DFT results

amorphous Ga-Zn oxide (Ga:Zn = 1:2), O atom (bonded to 1 Ga and 2 Zn; to 1 Ga and 3 Zn without the defect; 2.76 Å from the defect) at an O vacancy (charge +2; the missing O was bonded to 4 Zn; nearest metals Zn at 2.4 Å, Zn at 2.5 Å, Zn at 2.7 Å, Zn at 2.8 Å and Zn at 3.2 Å)
functional: r2SCAN meta-GGA
remark: such values missed their lab check; a learned potential made the glass
¹⁷O quadrupole coupling C_Q (eQV_zz/h): 5.25 MHz
electric field gradient asymmetry parameter: 0.40

amorphous mixed oxide of indium, gallium and zinc in the atomic proportions 3:1:1, O atom (bonded to 3 In and 1 Zn; 2.88 Å from the defect) at an O vacancy holding one H (charge -1; as H on metal; the missing O was bonded to 3 In and 1 Ga; nearest metals Ga at 1.6 Å, In at 1.8 Å, In at 2.3 Å, In at 2.7 Å and In at 3.4 Å)
functional: LAK on r2SCAN geometries
remark: such values missed their lab check; a learned potential made the glass; metals trap two of the electrons, and in HSE06 such forms are almost never as stable as charge +1
¹⁷O quadrupole coupling C_Q (eQV_zz/h): 2.58 MHz

amorphous ternary oxide containing indium and zinc in a mole ratio of 1 to 1, O atom (bonded to 1 In and 3 Zn at 1.92 to 2.08 Å), pristine, quenched model 5
functional: HSE06 on r2SCAN geometries
remark: such values missed their lab check; a learned potential made the glass
¹⁷O quadrupole coupling C_Q (eQV_zz/h): 3.46 MHz

a-InGaZnO4 (cooling rate 3 K/ps), O atom (bonded to 1 In and 2 Ga; 3.45 Å from the defect) at interstitial H (charge -1; as a hydroxyl; nearest metals Zn at 2.5 Å, In at 2.5 Å, Zn at 2.5 Å, In at 2.6 Å and Zn at 2.6 Å)
functional: HSE06 on r2SCAN geometries
remark: such values missed their lab check; a learned potential made the glass; it may ionize in a larger cell; metals trap two of the electrons, and in HSE06 such forms are almost never as stable as charge +1; includes a lasting rearrangement of the glass
¹⁷O quadrupole coupling C_Q (eQV_zz/h): 5.19 MHz

amorphous ternary oxide containing indium and zinc in a mole ratio of 2 to 1, O atom (bonded to 2 In and 1 Zn at 1.89 to 2.21 Å), pristine, quenched model 6
functional: r2SCAN meta-GGA
remark: such values missed their lab check; a learned potential made the glass
¹⁷O quadrupole coupling C_Q (eQV_zz/h): 4.50 MHz
electric field gradient asymmetry parameter: 0.45

amorphous In-Ga-Zn oxide (In:Ga:Zn = 10:1:1), O atom (bonded to 4 In at 2.13 to 2.31 Å), defect-free, quenched sample 6
functional: HSE06 on r2SCAN geometries
remark: such values missed their lab check; a learned potential made the glass
¹⁷O quadrupole coupling C_Q (eQV_zz/h): -1.87 MHz

amorphous Ga-Zn oxide (Ga:Zn = 1:5), O atom (bonded to 1 Ga and 3 Zn; 2.55 Å from the defect) (the higher in coupling of 2 such) at an O vacancy with one H 2.4 Å away (charge -1; as H on metal; the missing O was bonded to 4 Zn; the metals nearest to the vacant site are Zn at 1.6 Å, Zn at 1.6 Å, Zn at 1.8 Å, Zn at 2.3 Å and Zn at 3.2 Å)
functional: HSE06 on r2SCAN geometries
remark: such values missed their lab check; a learned potential made the glass; the structure isn't a minimum in HSE06; it may ionize in a larger cell; metals trap two of the electrons, and in HSE06 such forms are almost never as stable as charge +1
¹⁷O quadrupole coupling C_Q (eQV_zz/h): 3.47 MHz

amorphous ternary oxide containing indium and gallium in a mole ratio of 2 to 1, O atom (bonded to 2 In and 1 Ga; 3.06 Å from the defect) at an O vacancy (charge 0; the missing O was bonded to 2 In and 1 Ga; nearest metals In at 1.6 Å, Ga at 1.7 Å, In at 2.6 Å, In at 3.3 Å and In at 3.6 Å)
functional: r2SCAN meta-GGA
remark: such values missed their lab check; a learned potential made the glass
¹⁷O quadrupole coupling C_Q (eQV_zz/h): 4.80 MHz
electric field gradient asymmetry parameter: 0.67

Ga2O3 (amorphous), O atom (bonded to 3 Ga; 3.68 Å from the defect) (the lower in coupling of 2 such) at an O vacancy (charge 0; the missing O was bonded to 4 Ga; nearest metals Ga at 2.0 Å, Ga at 2.1 Å, Ga at 2.3 Å, Ga at 2.3 Å and Ga at 3.1 Å)
functional: r2SCAN meta-GGA
remark: such values missed their lab check; a learned potential made the glass
¹⁷O quadrupole coupling C_Q (eQV_zz/h): 4.96 MHz
electric field gradient asymmetry parameter: 0.47

amorphous In-Ga-Zn oxide (In:Ga:Zn = 5:1:3), O atom (bonded to 3 In and 1 Zn; 3.13 Å from the defect) at an O vacancy with one H 2.5 Å away (charge -1; as H on metal; the missing O was bonded to 2 In, 1 Ga and 1 Zn; the metals nearest to the vacant site are In at 1.8 Å, In at 1.9 Å, In at 2.7 Å, In at 3.3 Å and Ga at 3.6 Å)
functional: HSE06 on r2SCAN geometries
remark: such values missed their lab check; a learned potential made the glass; it may ionize in a larger cell; metals trap two of the electrons, and in HSE06 such forms are almost never as stable as charge +1
¹⁷O quadrupole coupling C_Q (eQV_zz/h): 2.29 MHz

amorphous mixed oxide of indium, gallium and zinc in the atomic proportions 2:1:2, O atom (bonded to 1 In and 2 Zn; 3.96 Å from the defect) at interstitial H (charge -1; as a hydroxyl; nearest metals Zn at 2.4 Å, In at 2.5 Å, Zn at 2.7 Å, In at 2.9 Å and In at 3.0 Å)
functional: HSE06 on r2SCAN geometries
remark: such values missed their lab check; a learned potential made the glass; it may ionize in a larger cell; metals trap two of the electrons, and in HSE06 such forms are almost never as stable as charge +1
¹⁷O quadrupole coupling C_Q (eQV_zz/h): 5.40 MHz

amorphous mixed oxide of indium, gallium and zinc in the atomic proportions 4:2:3, O atom (bonded to 1 In, 1 Ga and 1 Zn; 3.17 Å from the defect) at an O vacancy (charge +2; the missing O was bonded to 1 In, 1 Ga and 1 Zn; nearest metals In at 2.3 Å, Zn at 2.7 Å, Zn at 2.7 Å, Ga at 3.2 Å and Ga at 3.4 Å)
functional: LAK on r2SCAN geometries
remark: such values missed their lab check; a learned potential made the glass; includes a lasting rearrangement of the glass
¹⁷O quadrupole coupling C_Q (eQV_zz/h): 4.08 MHz